Simulation summary

| Crystal | Symmetry | System | Theory | Remark | Formation energy [eV atom⁻¹] |
|---|---|---|---|---|---|
| MgZnPI | #7 | SL with (m, n) = (2, 2) | PBEsol | - | -0.49 |
| FePdNi₂ | #123 | - | WC | doubtful: it includes the strain energy of another functional's geometry | -0.06 |